Computed values

[r2SCAN meta-GGA] tetragonal Y7InV8O32 [I-4]: shear modulus of elasticity = 61 GPa, Young's modulus = 162 GPa
[r2SCAN meta-GGA] orthorhombic Sc2SiAs [Cmcm]: shear modulus of elasticity = 62 GPa, Young's modulus = 153 GPa
[r2SCAN meta-GGA] cubic NaPaO3 (100) surface [Pm-3m]: ionisation energy = 4.09 eV
[r2SCAN+rVV10] orthorhombic La3Cu4Ge4 [Immm]: magnetic moment = 0.00 μ_B/atom
[r2SCAN meta-GGA] C14 zirconium dialuminide (11-21) surface: surface energy = 1.83 J m-2
[r2SCAN+rVV10] orthorhombic HgCdSbCl [Pmma]: shear modulus of elasticity = 8 GPa, Young's modulus = 21 GPa
[r2SCAN meta-GGA] tetragonal Ti6Ga2N [P4/mmm], neutral V_N, N-rich: energy of formation = 4.06 eV
[r2SCAN meta-GGA] Mn6SbO12 [R-3]: ΔE_f = -1.91 eV atom⁻¹
[HSE06 hybrid DFT] rhombohedral Mg3WO6 [R-3]: bulk modulus calculated with the HSE06 hybrid functional = 145 GPa, shear modulus calculated with the HSE06 hybrid functional = 71 GPa, modulus of elasticity (HSE06) = 183 GPa
[r2SCAN meta-GGA] rhombohedral Ca3PdCu [R3]: magnetic moment = 0.00 μ_B/atom
[r2SCAN+rVV10] tetragonal SrLa2Se4 [I-42d]: magnetic moment = 0.00 μ_B/atom
[r2SCAN+rVV10] orthorhombic Sr3Cu4Ge4 [Immm]: atomic volume = 20.6 Å³ per atom
[the study of a defect (r2SCAN, against HSE06's band edges)] cubic PdSi64 [P-43m], Fe_i: defect formation energy for a midgap Fermi level, minimized over the allowed atomic chemical potentials = 2.16 eV, ΔE_f of the interstitial (E_F at mid-gap, μ of the pure element) = 1.31 eV
[DFT-LDA] rutile germanium(IV) oxide: D_calc = 6.33 g/cc, energy relative to competing phases = -504 meV atom⁻¹; vs experiment: density 6.24 g/cm³ (tetragonal)
[r2SCAN meta-GGA] cubic Zr3AgN [Pm-3m]: atomic volume = 17.8 Å³ per atom
[r2SCAN+rVV10] K2Te3 [Pnma]: D_calc = 4.16 g/cc, energy relative to competing phases = -28 meV atom⁻¹, E_coh per atom = 2.72 eV atom⁻¹
[r2SCAN meta-GGA] orthorhombic PuRuB2 [Pnma]: D_calc = 12.19 g/cc, energy relative to competing phases = -25 meV atom⁻¹, E_coh per atom = 6.03 eV atom⁻¹, Fermi-level density of states = 0.52 per eV per atom
[the study of a defect (r2SCAN, against HSE06's band edges, with one trapped carrier's self-interaction removed)] monoclinic MgBe2S3 [Cc], Ag_Mg: defect formation energy for a midgap Fermi level, minimized over the allowed atomic chemical potentials = 0.01 eV
[r2SCAN+rVV10, from the elastic constants] rhombohedral ordered Mg0.5Hg0.5O [R-3m]: polycrystalline longitudinal sound velocity = 4.27 km s⁻¹, v_t (polycrystal) = 1.82 km s⁻¹, Θ_D (elastic) = 158 K
[r2SCAN+U] MgMn3O4 [Pm-3m]: shear modulus of elasticity = 79 GPa, Young's modulus = 205 GPa
[r2SCAN meta-GGA] NiAs-type BaO [P63/mmc]: atomic volume = 20.6 Å³ per atom
[r2SCAN meta-GGA] rhombohedral Nb7Ni6 [R-3m] (remark: the magnetic order is undecided): magnetic moment = 0.10 μ_B/atom
[r2SCAN+U] tetragonal Zn3CoFe8O16 [P-4m2]: ΔE_f = -1.68 eV atom⁻¹
[r2SCAN meta-GGA] orthorhombic Ba2ThO4 [Pbam]: magnetic moment = 0.00 μ_B/atom